DFT results

formula	symmetry	case	theory	remark	result
TaMn<sub>4</sub>Ru	F-43m, #216	ε<sub>biax</sub> = +2% in the (111) plane	PBEsol	-	lowest optical phonon at the zone centre (negative if imaginary) 93.16 cm⁻¹
FrCs3I4	Cmmm	-	PBEsol	-	lowest optical phonon at the zone centre (negative if imaginary) 17.74 cm⁻¹; mean electronic relative permittivity 2.895; long-wavelength refractive index (mean over directions) 1.702
CaTaNO₂	P4mm, tetragonal	-	SevenNet-l3i5 (machine-learned potential)	-	lowest optical phonon at the zone centre (negative if imaginary) 82.27 cm⁻¹
RuRhPt<sub>2</sub>Al<sub>4</sub>	P4mm, #99	-	PET-OMat-S (machine-learned potential)	-	lowest optical phonon at the zone centre (negative if imaginary) 68.77 cm⁻¹
RuGaGe	F-43m, #216	-	PET-OMat-S (machine-learned potential)	-	lowest optical phonon at the zone centre (negative if imaginary) 165.0 cm⁻¹
CoNiCu<sub>2</sub>	I-4m2, #119	-	MACE-MPA-0 (machine-learned potential)	-	lowest optical phonon at the zone centre (negative if imaginary) 158.5 cm⁻¹
half-Heusler HfPdSn	F-43m	-	PBEsol	-	lowest optical phonon at the zone centre (negative if imaginary) 153.6 cm⁻¹
ScW<sub>2</sub>Al<sub>4</sub>	I4/mmm, #139	-	PBEsol	-	lowest optical phonon at the zone centre (negative if imaginary) 122.1 cm⁻¹; resistivity from phonons at 300 K (in the basal plane) 16.61 μΩ cm; resistivity from phonons at 300 K (along c) 30.87 μΩ cm; electron-phonon coupling constant λ 0.256; electrons' mean free path at 300 K 8.491 nm
Ruddlesden-Popper Sr<sub>3</sub>Fe<sub>2</sub>O<sub>6</sub>	-	-	PBEsol	not the ground state	lowest optical phonon at the zone centre (negative if imaginary) 88.05 cm⁻¹
Sr3P2	P-3m1	-	r2SCAN	doubtful: it relaxed to a cell whose proportions differ from the given one's by over 8%	lowest optical phonon at the zone centre (negative if imaginary) 95.20 cm⁻¹
ordered SnS<sub>0.5</sub>Se<sub>0.25</sub>Te<sub>0.25</sub>	R3m, #160	-	MACE-MPA-0 (machine-learned potential)	-	lowest optical phonon at the zone centre (negative if imaginary) -36.81 cm⁻¹
ZrAg5O3	P31m	-	r2SCAN	-	lowest optical phonon at the zone centre (negative if imaginary) 52.64 cm⁻¹
ilmenite-type calcium stannate	-	-	PBEsol	-	lowest optical phonon at the zone centre (negative if imaginary) 151.3 cm⁻¹; mean electronic relative permittivity 3.924; long-wavelength refractive index (mean over directions) 1.981
ordered Mg<sub>0.2</sub>Zn<sub>0.8</sub>Se<sub>0.4</sub>Te<sub>0.6</sub>	R3m, #160	-	PBEsol	-	lowest optical phonon at the zone centre (negative if imaginary) 26.10 cm⁻¹
GdTaO4	P2/c	+1% biaxial strain in the (001) plane	PET-OMat-S (machine-learned potential)	-	lowest optical phonon at the zone centre (negative if imaginary) 91.19 cm⁻¹
ordered Hf<sub>0.5</sub>Ti<sub>0.5</sub>S<sub>3</sub>	Pm, #6	-	r2SCAN+D3(BJ)	-	lowest optical phonon at the zone centre (negative if imaginary) 76.70 cm⁻¹